Calculated properties

compound & symmetry & case & method & result \\
\hline
monoclinic ScOF & P21/c & - & r2SCAN meta-GGA & static k value 12.3 \\
RuSi4 & R-3m & - & r2SCAN meta-GGA & theoretical density 4.43 g/cc; cohesive energy per atom 4.99 eV/atom; density of states at the Fermi energy 0.351 per eV per atom \\
potassium lithium beryllium fluoride (K₂Li₂Be₃F₁₀) & P2₁2₁2, orthorhombic & - & r²SCAN+rVV10 & min. optical phonon freq. (Γ point) 50 cm⁻¹; highest optical phonon frequency for q → 0 including the nonanalytic term 982 cm⁻¹ \\
sodium hexafluorophosphate & P6₃22, hexagonal & - & DFT (PBEsol) & optical permittivity ε_opt 1.62; min. optical phonon freq. (Γ point) 22 cm⁻¹; highest optical phonon frequency for q → 0 including the nonanalytic term 886 cm⁻¹ \\
rubidium platinum telluride (Rb₂PtTe₂) & Immm, orthorhombic & - & HSE06 hybrid DFT & calculated min. direct gap 2.29 eV \\
zinc cadmium selenocyanate & I-4, tetragonal & - & r²SCAN, of the electrons alone, at long wavelengths & RI 1.847; linear birefringence 0.072 \\
PbGe₂S₄ & Ama2, orthorhombic & - & DD-r²SCANH with spin-orbit coupling & Eg^dir − Eg (DD-r2SCANH) 0.10 eV \\
copper rhodium oxide (CuRhO₂) & R-3m, rhombohedral & temperature: 300 & Boltzmann equation in PET-MAD, on a structure that the potential relaxed and DFT didn't & average phonon thermal conductivity at 300 K from Boltzmann transport with an ML potential 49.92 W m-1 K-1; highest principal lattice thermal conductivity at 300 K from the Peierls–Boltzmann equation with a machine-learned force field 50.93 W m-1 K-1; lowest principal lattice thermal conductivity (LTC) at 300 K from a phonon BTE calculation with a machine learning potential (MLP) 49.42 W m-1 K-1; ratio of largest to smallest principal lattice thermal conductivity at 300 K from the phonon Boltzmann equation with a machine-learnt potential 1.03; orientation-averaged phonon thermal conductivity at 300 K excluding phonon-isotope scattering (BTE with MLIP force constants) 51.03 W m-1 K-1; average phonon linewidth-to-frequency ratio at 300 K from the Boltzmann transport equation with a machine-learned interatomic potential 3.8 % \\
Li₄(BH₄)Cl₃ & Cc, monoclinic & - & r²SCAN, of the electrons alone, at long wavelengths & RI 1.560; linear birefringence 0.011 \\
LaRhSe & F-43m & - & r2SCAN meta-GGA & optical permittivity ε_opt 14.02 \\
chalcopyrite BeGeP₂ & - & - & r2SCAN meta-GGA & theoretical density 3.41 g/cc; decomposition energy (negative if stable) -41 meV/atom; cohesive energy per atom 3.95 eV/atom \\
mercury chromium oxide (Hg₂CrO₄) & P2/c, monoclinic & - & r²SCAN+rVV10 & mean atomic volume 17.5 Å³/atom \\
potassium aluminum sulfide (KAlS₂) & I-42d, tetragonal & - & r2SCAN meta-GGA & ΔHf -1.48 eV/atom \\
lead metagermanate & R-3, rhombohedral & - & r²SCAN+rVV10, averaged at 300 K & average hole effective mass 0.95 m_e \\
ReBO₄ & I4₁/amd, tetragonal & - & HSE06 hybrid DFT & calculated min. direct gap 1.39 eV \\
RhAsTe & P2₁3, cubic & - & r²SCAN+rVV10 & total magnetic moment per atom 0.00 μB/atom \\